We ran r²SCAN on rhombohedral LaTaN<sub>2</sub> (lanthanum tantalum nitride) [R-3m] and found that its wavelength (dip in reflectance) is 400 nm and its reflectance (dip in reflectance) is 21 %.

We ran r²SCAN on hexagonal Ni<sub>7</sub>Pd intermetallic [P-6m2] and found that its interband ε2 (0.5 eV) is 49, its interband ε2 (0.75 eV) is 31, its interband ε2 (1 eV) is 36, its interband ε2 (1.25 eV) is 42, its interband ε2 (1.5 eV) is 34 and its interband ε2 (2 eV) is 20.

When tetragonal NiSn<sub>2</sub>Te<sub>2</sub>F<sub>2</sub> [P-4m2] is calculated with r²SCAN, the permittivity at 633 nm (ε1) is 8.8 and the permittivity at 633 nm (ε2) is 11.

We ran r²SCAN on tetragonal Ta<sub>4</sub>BAs [P4/mcc] and found that its quadrupole coupling size (B) is 1.14 MHz, its highest NQR line (B) is 0.570 MHz, its field gradient Vzz (As) is 16.2 ×10²¹ V/m², its field gradient's asymmetry (As) is 0.00, its quadrupole coupling size (As) is 122 MHz and its highest NQR line (As) is 60.9 MHz.

When monoclinic Ag<sub>7</sub>Zn<sub>5</sub> intermetallic [C2/m] is calculated with r²SCAN, the unscreened plasma energy of free electrons is 7.42 eV, the least unscreened plasma energy over polarisations is 7.04 eV, the plasmonic quality −ε1/ε2 at 633 nm is 1.9, the sunlight absorbed by an opaque piece is 17 %, the daylight through a 10 nm film is 32 % and the width of hyperbolic range is 0.00 eV.

When orthorhombic YScSe<sub>3</sub> (yttrium scandium selenide) [Cmcm] is calculated with r²SCAN, the distance to the next valence band is 0.28 eV.

We ran r²SCAN on SrLaPdAu [Amm2] and found that its interband ε2 (3 eV) is 8.5 and its interband ε2 (5 eV) is 5.6.

When Li4BiCoO6 [C2] is calculated with r²SCAN+U, the field gradient Vzz (Bi) is 11.5 ×10²¹ V/m², the field gradient's asymmetry (Bi) is 0.43, the quadrupole coupling size (Bi) is 118 MHz, the highest NQR line (Bi) is 19.3 MHz, the field gradient Vzz (Co) is -0.184 ×10²¹ V/m² and the field gradient's asymmetry (Co) is 0.61.

When Y5AsP4 [Immm] is calculated with r²SCAN, the nearest neighbours (Y–P) is 2.83 Å and the nearest neighbours (Y–As) is 2.86 Å.

We ran r²SCAN+rVV10 on C14H30N8O4Pt [P-1] and found that its energy above hull is 138 meV/atom, its cohesive energy is 4.39 eV/atom, its density is 2.10 g/cm³ and its formation energy with spin-orbit coupling is -0.283 eV/atom.

When tetragonal YMg<sub>2</sub>Ga<sub>9</sub> intermetallic [P4/mmm] is calculated with r²SCAN, the absorption of a small sphere in water (400 to 700 nm) is 6.0 μm²/μm³ and the absorption of a small sphere in water (700 to 1350 nm) is 1.5 μm²/μm³.

When monoclinic calcium bichromate [P2<sub>1</sub>] is calculated with r²SCAN, the electron density of states mass is 19 m_e, the effective density of conduction states at 300 K is 2.2e+21 per cm³, the distance to the next conduction band is 0.00 eV, the hole mass is 20 m_e, the hole density of states mass is 14 m_e and the effective density of valence states at 300 K is 1.3e+21 per cm³.